Calculated properties

Compound  Case  Method  Remark  Lower limit of log10 of the uptake-rate ratio Cu(111)/HfO2 at 150 °C  Lower limit of log10 of the uptake-rate ratio Cu(111)/HfO2 at 250 °C  Maximum log10 ratio of uptake rates, Cu(111) over HfO2, at 150 °C (upper bound)  Maximum log10 ratio of uptake rates, Cu(111) over HfO2, at 250 °C (upper bound)
pristine Cu(111) compared to a-HfO2 with a surface OH density of 6.7 per nm²  initial uptake of methoxo(methyl)bis(methylcyclopentadienyl)hafnium after the inhibitor (dimethylamino)trimethylsilane (100 Pa; a layer with a one-molecule gap in each cell wherever it stays), precursor partial pressure 10 Pa  transition-state theory on optB88-vdW//r2SCAN+rVV10 (no better than guessing on published processes)  r2SCAN+rVV10 missed its lab check on sticking probabilities; first steps on ideal surfaces, not a film's selectivity; one patch of a glass that a learned potential made; the limits are for a further step that takes 1 s or no time; this approach missed its lab check on selectivity; uptake on Cu(111) may be too high; uptake on HfO2 is rough  -10.3  -0.3  7.6  6.3